compound & space group & system & theory & remark & result & expt. \\
\hline
NiAg2CuO4 & P2/m & - & r²SCAN & doubtful & DOS within ~0.2 eV of EF 0.283 states/eV per atom; electron spin polarization in an energy window around EF 6.78 % & - \\
tetragonal As4La2MnPt3 & P-4m2 & ferromagnetic & LAK & - & magnetic moment per atom 0.4 Bohr magnetons per atom & - \\
monoclinic Cd2HgSSe2 & Cm & - & HSE & - & volume per atom 28 Å³ per atom & - \\
gupeiite (Fe3Si) & - & uniaxial strain ε = -1.2% along [001] & LDA (VWN) & - & magnetic moment per atom 1.1 Bohr magnetons per atom & unstrained Fe3Si (DO3, Fm-3m): saturation moment per atom 1.2 μB (extrapolated to 0 K) \\
Fr4MgP2 & R-3m & - & GGA-PBEsol & without LO-TO splitting & highest optical phonon frequency at Γ 460 cm^-1 & - \\
monoclinic AlGaInSb3 & Cm & under uniaxial strain of +3% in the [001] direction, other dimensions fixed & GGA-PBEsol & - & wavenumber of the lowest-lying optical phonon at the Brillouin zone centre (negative if imaginary) 46.58 cm^-1 & - \\
tetragonal copper nitroprusside (C5CuFeN6O) & - & biaxially strained by +1.6% in the (110) plane, cell otherwise fixed & HSE & - & magnetic moment per atom 0.1 Bohr magnetons per atom & - \\
CaTi2O4 & Cmcm & - & PBEsol+DMFT & - & maximum long-time d-shell magnetic moment in the paramagnetic phase 0.218 Bohr magnetons; maximum equal-time d-shell moment 1.335 Bohr magnetons; quasi-particle mass in units of the bare band mass 1.443 & - \\
rorisite (CaClF) & P4/nmm & biaxially strained by +2.4% in the (001) plane, cell otherwise fixed & HSE & - & calculated band gap 7.3 eV & - \\
tetragonal Al6Cu & I4/mmm & -1.5% biaxial strain parallel to (001) & r²SCAN & - & ε⊥ (normal to the (001) plane) 1.696 % & - \\
Mg4Pd3Au & R-3m & - & PBEsol+SOC & - & DOS within ~0.2 eV of EF 0.346 states/eV per atom & - \\
Rb2TeAt6 & I4/m & - & r²SCAN & - & calculated band gap 1.3 eV & - \\